DFT results

| Compound | System | Theory | Remark | Result |
|---|---|---|---|---|
| clean ruthenium (0001) surface | chlorotrimethylsilane adsorbed, 1.01 nm² periodic slab, gas held at 10 Pa | transition-state theory on optB88-vdW//r²SCAN+rVV10 | not checked against measurements | log₁₀ of the equilibrium fractional surface coverage of the undissociated molecule at 250 °C, reactions excluded -5.1 |
| a-SiO2 slab with 4.1 surface OH per nm² | tetrakis(dimethylamido)hafnium adsorbed on a full inhibitor layer of bis(dimethylamino)dimethylsilane (bound by SiMe2(NMe2)2 + H* → SiC4H12N* + C2H7N; 2.1 per nm²), less one molecule per cell,, 1.45 nm² periodic slab, gas held at 10 Pa | transition-state theory on rev-vdW-DF2//r²SCAN+rVV10 | not checked against measurements; one patch of a glass that a learned potential made; the reference layer relaxed to a lower form; the slab has a lower form; with estimated vibrations | log₁₀ of the equilibrium fractional surface coverage of the undissociated molecule at 250 °C, reactions excluded -9.6 |
| non-crystalline Si3N4 with 4.3 surface NH2 and 4.3 surface NH per square nanometer | benzoic acid adsorbed, 1.16 nm² periodic slab, gas held at 10 Pa | transition-state theory on ωB97M-V//r²SCAN+rVV10 | not checked against measurements; one patch of a glass that a learned potential made; the slab has a lower form | log₁₀ of the equilibrium fractional surface coverage of the undissociated molecule at 250 °C, reactions excluded -3.5 |
| clean tungsten (110) surface | trimethylaluminium adsorbed on a full inhibitor layer of acetic acid (bound by AcOH → C2H3O2* + ½ H2; 7.4 per nm²), less one molecule per cell,, 1.48 nm² periodic slab, gas held at 10 Pa | transition-state theory on rev-vdW-DF2//r²SCAN+rVV10 | not checked against measurements; a better pose may have been missed; the inhibitors move aside, over an unknown barrier; with estimated vibrations | log₁₀ of the equilibrium fractional surface coverage of the undissociated molecule at 250 °C, reactions excluded -14.7 |
| clean molybdenum (110) surface | MoO2Cl2 adsorbed on a full inhibitor layer of 3-hexyne (bound by hexyne → C6H9* + ½ H2; 3.3 per nm²), 1.54 nm² periodic slab, gas held at 10 Pa | transition-state theory on r²SCAN+rVV10 | not checked against measurements; the adsorbed precursor is ionized, so this holds only at about one per cell; with estimated vibrations | log₁₀ of the equilibrium fractional surface coverage of the undissociated molecule at 400 °C, reactions excluded -8.3 |